| Crystal | Case | Theory | Remark | HOMO energy relative to the polar Pca2_1 film, anion-aligned [eV] | Conduction-band offset relative to the polar Pca21 film (anion-aligned) [eV] |
|---|---|---|---|---|---|
| polar orthorhombic (Pca21) ZrO2 with Sr on 6.25% of the cation sites and compensating vacancies on 3.12% of the O sites | clamped to the polar phase's (111) plane at -2% biaxial strain, in its own lowest orientation, one quasi-random Zr30Sr2O62 cell | HSE06 on r2SCAN+rVV10 geometries | not checked against measurements | 0.00 | 0.00 |
| monoclinic (P21/c) HfO2 with Gd on 6.25% of the cation sites and compensating vacancies on 1.56% of the O sites | clamped to the polar phase's (001) plane at -1% biaxial strain, in its own lowest orientation, one quasi-random Hf30Gd2O63 cell | HSE06 on r2SCAN+rVV10 geometries | not checked against measurements; 4f levels left out | -0.07 | 0.47 |